Computed values

a Si vacancy with added H near the interface of Si4O5N2 on Si(001) (1.0 Å into the Si from interface 1) was studied in hybrid DFT (HSE06) (remark: one site in one model; the defect moves or rebonds away from this site; this method missed its lab check), where its 0/-1 CTL with respect to the VBM of Si equals 0.99 eV.
Within hybrid DFT (HSE06), substitutional B on the Si site with added H near the SiO2/Si(001) interface (7.8 Å from interface 1 on the Si side) (remark: one site in one model; one charge is only metastable; this method missed its lab check) is found to have a 0/-1 CTL with respect to the VBM of Si of 1.34 eV.
interstitial oxygen near the interface between HfO2 and Si(001) (0.7 Å into the Si from interface 1, the upper (001) face of Si against HfO2, bonded to 2 Si at charge 0, bonded to 1 Hf + 2 Si at charge -2) was studied in hybrid DFT (HSE06) (remark: one site in one model; one charge is only metastable; not converged with the cell's size; this method missed its lab check), where its 0/-1 CTL with respect to the VBM of Si equals 2.52 eV, its E_CBM(Si) − ε(0/-1) equals -1.40 eV, its E(0/-1) − EV, with EV of amorphous HfO2 equals 4.70 eV and its Ec − E(0/-1), amorphous HfO2 equals 0.85 eV.
an O vacancy with added N near the interface of HfO2/SiO2 on Si(001) (0.1 Å into the amorphous SiO2 from interface 1, the upper (001) face of Si against SiO2) was studied in DFT (r2SCAN) (remark: one site in one model; one charge is only metastable; the same calculation in HSE06 missed its lab check), where its +1/0 CTL with respect to the VBM of Si equals -0.09 eV.
Within DFT (r2SCAN), interstitial H near the interface of Si2N2O on Si(001) (5.6 Å into the Si from interface 1, bonded to 2 Si at charge +1, bonded to 1 Si at charge -1) (remark: one site in one model; a metastable level in HSE06; its depth differs with its charge; the same calculation in HSE06 missed its lab check) is found to have a 0/-1 CTL with respect to the VBM of Si of 0.51 eV.